Computed values

Formula, Symmetry, Functional, Atomic volume [Å³ per atom]
tetragonal scandium copper selenide (ScCuSe2), "P-421m, tetragonal", MACE-MPA-0 (machine-learned potential), 20.4
monoclinic CaOBr, "C2/m, monoclinic", rVV10, 21.7